Simulation summary

Cl-Si(100)(2×1) with one Si-Cl bond on each dimer atom, recoil ejection of Cl from the surface, outward normal impulse on an outermost chlorine atom bound to 1 surface silicon atom, recoil energy 5.107 eV, one trajectory in a 1.18 nm² simulation cell at 0 K by r2SCAN molecular dynamics → local moment μ_Cl (within atomic spheres, t = 10.14 fs) 0.00 μB, local moment μ_Cl (within atomic spheres, t = 22.52 fs) 0.00 μB, local moment μ_Cl (within atomic spheres, t = 38.04 fs) 0.00 μB, local moment μ_Cl (within atomic spheres, t = 58.66 fs) 0.41 μB, local moment μ_Cl (within atomic spheres, t = 82.51 fs) 0.50 μB